K$_2$Tl$_2$MnCl$_6$ in C2/m was studied in r2SCAN+U+rVV10, where its E(VB) − E(VB−1) in the spin channel of the valence-band maximum equals 0.20 eV.

Within r2SCAN+U, MgMn$_2$O$_4$ in Cm is found to have an E(VB) − E(VB−1) in the spin channel of the valence-band maximum of 0.14 eV.

Within r2SCAN, CuMoO$_3$F$_2$ in P2$_1$/m is found to have an E(VB) − E(VB−1) in the spin channel of the valence-band maximum of 0.00 eV.

Within r2SCAN, AuSO$_4$ in C2/c is found to have an E(VB) − E(VB−1) in the spin channel of the valence-band maximum of 1.01 eV.